PBE0@PBE run on PbSnO2 [P4mm], sheet, 2 layers (remark: doubtful) finished: electron affinity χ = 3.59 eV
r2SCAN+D3(BJ)-ATM run on Gd2O3, slab cut parallel to the (0001) plane, about 12 Å thick, with Se for the outermost O finished: electron affinity χ = 5.40 eV